DFT results

According to AM05, a neutral N vacancy defect (VN) (next to 4 Hf and 2 Ti) in TiHfCN (I-4m2) (pure-element reservoirs, 32-atom supercell) (remark: doubtful: it includes the strain energy of another functional's geometry) has a formation energy of 3.8 eV.

At the r²SCAN+rVV10 level, a neutral native vanadium interstitial in ordered ZrVGe0.5Si0.5 (P4mm) (pure-element reservoirs, 24-atom supercell) shows a formation energy of 4.5 eV.